crystal	symmetry	system	theory	remark	result	expt.
ThCr2Si2-type KNi₂Se₂	-	-	LAK	-	near-Fermi-level density of states (DOS, window half-width ≈ 0.2 eV) 1.170 states/eV per atom	-
AlZn₂Pt₃	P4/mmm	-	PBE	doubtful: the k-mesh, or the interpolation on it, may be too coarse	near-Fermi-level density of states (DOS, window half-width ≈ 0.2 eV) 0.236 states/eV per atom	-
PdAu₅	R32	-	PBE	-	near-Fermi-level density of states (DOS, window half-width ≈ 0.2 eV) 0.314 states/eV per atom	-
Cu7Ni	Fm-3m	-2.4% biaxial strain in the (001) plane	WC	-	near-Fermi-level density of states (DOS, window half-width ≈ 0.2 eV) 0.330 states/eV per atom	-
CrTiN₂	P3m1	+0.75% [0001] uniaxial strain	vdW-DF-cx	-	near-Fermi-level density of states (DOS, window half-width ≈ 0.2 eV) 0.662 states/eV per atom; average Fermi velocity 3.359 10⁵ m/s; DOS spin polarization near E_F -17.73 %; maximum site-projected spin moment 2.075 Bohr magnetons	-
Zr₂CSn MAX phase	-	-	RPBE	-	near-Fermi-level density of states (DOS, window half-width ≈ 0.2 eV) 0.399 states/eV per atom	-
Sn5Ge4Si	Cm	+1% uniaxial strain along [010]	PBEsol	-	near-Fermi-level density of states (DOS, window half-width ≈ 0.2 eV) 0.074 states/eV per atom; strain energy per atom 0.573 meV/atom; axial stress under uniaxial loading (tensile positive) 0.726 GPa	-
MoAlN₂	P3̄m1	pressure: 3 GPa	PBE+SOC	-	near-Fermi-level density of states (DOS, window half-width ≈ 0.2 eV) 0.276 states/eV per atom; average Fermi velocity 6.554 10⁵ m/s	-
Ag₃Pt	Cmmm	-	PBEsol	-	near-Fermi-level density of states (DOS, window half-width ≈ 0.2 eV) 0.324 states/eV per atom; average Fermi velocity 9.918 10⁵ m/s	-
SnAuCuAg	F4̄3m	-	PBE	doubtful	near-Fermi-level density of states (DOS, window half-width ≈ 0.2 eV) 0.236 states/eV per atom	-
NaCl-type InTe	-	(001)-plane biaxial strain: +0.5%	LDA	-	near-Fermi-level density of states (DOS, window half-width ≈ 0.2 eV) 0.429 states/eV per atom; strain energy per atom 0.302 meV/atom; average in-plane stress (σ_xx + σ_yy)/2 (tensile > 0) 0.537 GPa	-
CaPdCdGa2	P4/nmm	-	rev-vdW-DF2	doubtful	near-Fermi-level density of states (DOS, window half-width ≈ 0.2 eV) 0.430 states/eV per atom	-
SnAu₃Sb	P2/m	-	PBE	-	near-Fermi-level density of states (DOS, window half-width ≈ 0.2 eV) 0.333 states/eV per atom	-
CoOsSb₄	P2/m	-	r2SCAN	doubtful	near-Fermi-level density of states (DOS, window half-width ≈ 0.2 eV) 0.141 states/eV per atom	-
Ga₂Co	P4/mmm	constrained to the AgGa₂ lattice	PBE	-	near-Fermi-level density of states (DOS, window half-width ≈ 0.2 eV) 0.686 states/eV per atom; average Fermi velocity 4.229 10⁵ m/s; DOS spin polarization near E_F 15.89 %; maximum site-projected spin moment 0.508 Bohr magnetons	-
NbHf₄N₅	I4/mmm	-	RPBE	-	near-Fermi-level density of states (DOS, window half-width ≈ 0.2 eV) 0.331 states/eV per atom	-
VBC	P6̄m2	(112̄0)-plane biaxial strain: +2.4%	r2SCAN	-	near-Fermi-level density of states (DOS, window half-width ≈ 0.2 eV) 0.554 states/eV per atom; average Fermi velocity 4.054 10⁵ m/s	-
NbWV₂	Fm3̄m	-	PBEsol	-	near-Fermi-level density of states (DOS, window half-width ≈ 0.2 eV) 1.264 states/eV per atom; average Fermi velocity 4.697 10⁵ m/s; VRH shear modulus G 41.29 GPa; VRH Young's modulus 116.7 GPa; C11 329.4 GPa; C12 172.9 GPa	-
Mo2N	R-3m	-	PBE	-	near-Fermi-level density of states (DOS, window half-width ≈ 0.2 eV) 0.568 states/eV per atom; average Fermi velocity 4.112 10⁵ m/s	-
NiPt₃Si₄	Pm	(001)-plane biaxial strain: +1%	PBE	-	near-Fermi-level density of states (DOS, window half-width ≈ 0.2 eV) 0.270 states/eV per atom; strain energy per atom 2.296 meV/atom; average in-plane stress (σ_xx + σ_yy)/2 (tensile > 0) 2.551 GPa	-
PtCo₃Si₄	R3	-	PBE	-	near-Fermi-level density of states (DOS, window half-width ≈ 0.2 eV) 0.431 states/eV per atom; VRH shear modulus G 81.59 GPa; VRH Young's modulus 217.2 GPa; C11 321.6 GPa; C12 157.3 GPa; C13 155.7 GPa	-
Cu₅AgPt₂	Cmmm	(010)-plane biaxial strain: +0.75%	PBEsol	doubtful	near-Fermi-level density of states (DOS, window half-width ≈ 0.2 eV) 0.375 states/eV per atom	-
gray tin (Sn)	-	-	LDA	-	near-Fermi-level density of states (DOS, window half-width ≈ 0.2 eV) 0.059 states/eV per atom; VRH shear modulus G 23.94 GPa; VRH Young's modulus 61.18 GPa; C11 68.20 GPa; C12 34.80 GPa; C44 30.47 GPa	C11 = 69 GPa (gray tin, 300 K), C12 = 29.3 GPa (gray tin), C44 = 36.2 GPa (gray tin); Sn (body-centred tetragonal, I41/amd): Young's modulus = 55 GPa; Sn (β-Sn (white), I41/amd): shear modulus = 19.9 GPa
RuTiLa₂O₆	P4/mmm	-	PBEsol	-	near-Fermi-level density of states (DOS, window half-width ≈ 0.2 eV) 0.266 states/eV per atom	-